Computed values

## hydroxylated monoclinic HfO2(-111), with 2.3 terminal OH and 2.3 bridging OH per nm², reaction O-H* + Sn(NMe2)4 → O-Sn(NMe2)3* + HNMe2 (first ligand exchange), 1.31 nm² cell
r2SCAN+rVV10 results
remark: this method missed its lab check on barriers; the path ends above the lowest product, and the step's own rise may be far lower
E_a,overall incl. desorption (largest energy increase from any state to a later one): 0.65 eV